DFT results

r2SCAN run on rhodium [Fm-3m, No. 225], pair of substitutional manganese atoms on the Rh sublattice, 108-site supercell, 4.65 Å apart, on lattice sites 4.66 Å apart, sharing 2 host neighbours, antiparallel moments (remark: not checked against measurements; this functional magnetizes the host in some of these cells, perhaps spuriously) finished: energy cost of switching to parallel (ferromagnetic) alignment of the moments = 0.026 eV